Calculated properties

Task: estimate the PET-MAD-S 1.6 (machine-learned potential) result for NbW6 (Fmmm) (-3% uniaxial strain along [100]).
Answer: mean atomic volume 16.0 Å^3/atom

Task: estimate the PET-OMat-S (machine-learned potential) result for ordered Hf₀.₅Ti₀.₅N (P4/mmm, No. 123) (at p = 2 GPa).
Answer: lowest zone-center optical phonon frequency (negative if imaginary) 196.0 cm^-1

Q: What does PBE give for TaOS (Cmmm, No. 65) (at p = 6 GPa)?
A: The density of states within about 0.2 eV of the Fermi energy is 0.485 states/eV per atom.

Task: estimate the PET-MAD-S 1.6 (machine-learned potential) result for PbSi4C5 (I-4).
Answer: heat of formation 0.11 eV per atom

Q: What does PBEsol give for GaPO4 (I-4)?
A: The elastic modulus C33 is 59.35 GPa, the elastic modulus C44 is 20.16 GPa, the ν_VRH is 0.234, the aggregate compressional wave velocity VP is 3.917 km s⁻¹, the aggregate shear-wave velocity VS is 2.309 km s⁻¹ and the Debye temperature derived from elastic moduli is 315.7 K.

Task: estimate the GFN1-xTB (tight binding) result for Pt.
Answer: elastic modulus C11 198.6 GPa, elastic modulus C12 191.4 GPa and elastic modulus C44 -24.17 GPa
When it is measured, the C11 is 347 GPa (fcc), the C12 is 251 GPa (cubic, single crystal, 298 K) and the C44 is 76.5 GPa (single crystal, 300 K).

Q: What does PBEsol give for CdBaN₂C₂S₂Cl₂ (Pm, No. 6) (using the BaPbN₂C₂S₂Cl₂ cell parameters) (remark: doubtful)?
A: The me* is 0.84 m0.

Q: What does PBEsol give for ordered Ta₀.₅Nb₀.₅Co₂ (P6̄m2, No. 187) (spin-polarized, FM)?
A: The density of states within about 0.4 eV of the Fermi energy is 1.440 states/eV per atom, the spin polarization ratio near the Fermi energy is -3.54 % and the largest on-site spin moment is 0.235 μB.